DFT results

| compound | symmetry | system | method | remark | result |
|---|---|---|---|---|---|
| Sn5Si9 | Imm2, No. 44 | - | MACE-MPA-0 (machine-learned potential) | - | minimum optical phonon frequency ω_min at the Γ point (imaginary modes negative) 17.47 cm^-1 |
| HfSTe | - | sheet, +0.75% biaxial strain in its plane | HSE06@PBE | - | calculated energy gap 0.75 eV |
| AlInO3 | C2/m, No. 12 | - | DFT (LDA) | doubtful | hole effective mass (harmonic mean over directions) 0.917 m_e |
| FeSi-type ruthenium monosilicide | - | +1.5% biaxial strain in the (001) plane, other dimensions held | DFT (LDA) | - | strain energy 9.062 meV/atom; avg. in-plane stress (+ = tension) 7.251 GPa |
| AuNa3O2 | R-3c, No. 167 | - | DFT-PBE | doubtful | hole effective mass (harmonic mean over directions) 2.854 m_e |
| HgNdMgNa | F-43m, No. 216 | +2% uniaxial strain along [001], other dimensions held | DFT-PBEsol | not the ground state | mean nearest-neighbor separation 3.258 Å; minimum first-shell coordination distance d_min of Nd 3.258 Å; maximum first-shell Nd–neighbour separation r_max 3.258 Å |
| TaMo2B6 | P6/mmm | - | PET-OMAD-S (machine-learned potential) | - | C44 176.2 GPa |
| trisodium antimonide (Na3Sb) | Pmm2, No. 25 | on the lattice of Ag3Sb | AM05 | - | electronic DOS in a window of about ±0.2 eV centered on the Fermi energy 0.273 states/eV per atom; average vF 7.467 10⁵ m/s |
| TaNbAl6 | C2/m | +3.6% biaxial strain in the (001) plane | DFT-PBEsol | - | maximum first-shell Al–neighbour separation r_max 2.967 Å; out-of-plane strain normal to (001) -1.892 % |
| LuTbCr4 | F-43m | - | DFT-PBEsol | - | density ρ 9.788 g/cm3; mean nearest-neighbor separation 2.674 Å; a 7.164 Å; ⟨d⟩ from the Cr site to its 6 NNs 2.533 Å |
| ReSSe | - | 2D sheet | DFT-r2SCAN | doubtful | vacuum work function 4.47 eV |
| YSc2InN4 | I-4m2 | -3% uniaxial strain along [110], other dimensions held | DFT-PBEsol | - | mean nearest-neighbor separation 2.229 Å; minimum first-shell coordination distance d_min of Y 2.283 Å; maximum first-shell Y–neighbour separation r_max 2.389 Å |
| ordered Ge0.25Si0.75 | P3m1, No. 156 | +2% biaxial strain in the (10-10) plane | DFT-r2SCAN | - | minimum optical phonon frequency ω_min at the Γ point (imaginary modes negative) 98.07 cm^-1 |
| indium orthoarsenate (InAsO4) | P3121, No. 152 | - | MACE-MPA-0 (machine-learned potential) | - | volume 17.3 Å3/atom |
| VPdSi | P-62m | - | PET-OMat-S (machine-learned potential) | not the ground state | bulk modulus B 157 GPa |
| Co3Pd2RuSi3 | Amm2, No. 38 | - | DFT (LDA) | - | electronic DOS in a window of about ±0.2 eV centered on the Fermi energy 0.997 states/eV per atom; degree of spin polarisation around EF -11.33 %; maximum spin magnetic moment on a single atom 0.294 Bohr magnetons |